formula, space group, case, theory, remark, electron affinity [eV]
HfZrS3Se, "Cm, no. 8", "free-standing 2D crystal, 1-layer-thick film", LDA, doubtful, 5.37
Zn3STe2(100) surface, "I-4m2, no. 119", thickness t = 6.3 Å, LDA, -, 3.89
alpha-alane(11-20) surface, -, thickness t = 4.4 Å, r²SCAN, -, 3.16
LiNbO3-type zinc metagermanate(11-20) surface, "R3c, no. 161", thickness t = 5.0 Å, PBEsol+D3, -, 5.16
vacancy-ordered double perovskite Cs2SnCl6, Fm-3m, "(110) surface, 3.7 Å film", HSE06@PBE, -, 3.50
β-NaFeO2-type magnesium silicon nitride(010) surface, -, thickness t = 16.2 Å, PBEsol, -, 2.48
CsCNS(100) surface, "Pnma, no. 62", thickness t = 15.9 Å, HSE06@PBE, -, 1.08
CdBe4S3Se2(11-20) surface, "R3m, no. 160", thickness t = 3.6 Å, r²SCAN, -, 2.99